First-principles data

* AlGaCu2O4 (space group P-3m1, no. 164): Boltzmann equation in r2SCAN share of the lattice thermal conductivity that is tunnelling between modes at 300 K by the Boltzmann equation in r2SCAN 1.00 %, ratio of the best direction's lattice thermal conductivity to the worst's at 300 K by the Boltzmann equation in r2SCAN 1.61, lattice thermal conductivity in its worst direction at 300 K by the Boltzmann equation in r2SCAN 32.56 W/(m K), mean width of the phonons, as a share of their frequency, at 300 K by the Boltzmann equation in r2SCAN 1.80 %, mean lattice thermal conductivity in r2SCAN at 300 K 39.2 W/(m K)
* RuTcZr2 (space group Fm-3m, no. 225): r²SCAN formation energy -0.6 eV/atom
* AlY5 (space group C2/m, no. 12): r2SCAN+rVV10 net magnetic moment 0.0 μB/atom
* CuV2O6 (space group P-1): HSE06, on the structure from r2SCAN electronic permittivity 4.50
* Ag3SbTe4 (space group C2/m, no. 12): r2SCAN+rVV10 ratio of the second-greatest to the greatest of the three principal plasma energies 0.86, share of sunlight that a flat surface absorbs 40 %, transmittance of daylight through a film 10 nm thick 18 %, plasmonic quality −ε1/ε2 at 633 nm 0.00, reflectance at 633 nm 54 %, contrast of the reflectance between polarisations at 633 nm 4 points
* Ti3Si (space group P4_2/n, no. 86), (110) surface: GGA-PBEsol work function 3.8 eV
* SnBeAg2S4 (space group I-4, no. 82): DD-RSH-CAM with spin-orbit coupling calculated band gap 2.5 eV
* Cu7Zr2 (space group C2/m, no. 12): r²SCAN redness a* less yellowness b* -3.0
* CuLaBaTe3 (space group Pnma, no. 62): r2SCAN+rVV10 shear modulus 19 GPa, Young's modulus 50 GPa
* In3Pd3Mg2 (space group R-3m, no. 166): MS2 density 7.46 g/cm³, states at Fermi level 0.40 per eV per atom
* 4H-SiC (space group P63mc), (11-20) surface: r²SCAN ionization energy 5.6 eV; vs measured: SiC (phase not stated): ionisation energy = 6.5 eV (approximate value)
* Sn5Te6 (space group C2/m, no. 12), temperature: 300: Boltzmann equation in r2SCAN mean width of the phonons, as a share of their frequency, at 300 K by the Boltzmann equation in r2SCAN 3.90 %
* ZnLi3F6 (space group R3, no. 146), (10-14) surface: r2SCAN+rVV10 surface energy 0.5 J/m2
* Sc4Rb2O7 (space group P-31m, no. 162), (10-10) surface: r²SCAN surface energy 0.9 J/m2
* Mn3Fe4V6O24 (space group P-1): Boltzmann equation in r2SCAN+U (remark: without scattering by spins) ratio of the best direction's lattice thermal conductivity to the worst's at 300 K by the Boltzmann equation in r2SCAN+U 1.35, lattice thermal conductivity in its worst direction at 300 K by the Boltzmann equation in r2SCAN+U 1.47 W/(m K), mean lattice thermal conductivity in r2SCAN+U at 300 K 1.73 W/(m K)
* CuY3GeSe7 (space group P6_3, no. 173): r2SCAN+rVV10 density 5.73 g/cm³, energy above competing phases -16 meV/atom, cohesive energy 4.84 eV/atom; vs measured: density = 5.773 g/cm³ (hexagonal, calculated from X-ray cell)